Simulation summary

- CuAu-I ordered In0.5Ga0.5As [P-4m2, no. 115], Vac_As–Be_Ga pair, q = 0, mostly random alloy modeled by alternating In/Ga (001) layers: DFT (r2SCAN) (remark: such values missed their lab check; one k-point can split like atoms by about 0.3 eV) initial-state As 3d binding-energy shift from the perfect crystal (mean over 2 atoms 2.8 Å from the defect's centre) -0.17 eV, initial-state As 3d binding-energy shift from the perfect crystal (one atom 2.9 Å from the defect's centre) -0.28 eV, initial-state As 3d binding-energy shift from the perfect crystal (mean over 2 atoms 4.2 Å from the defect's centre) 0.13 eV, initial-state As 3d binding-energy shift from the perfect crystal (mean over 2 atoms 4.4 Å from the defect's centre) 0.21 eV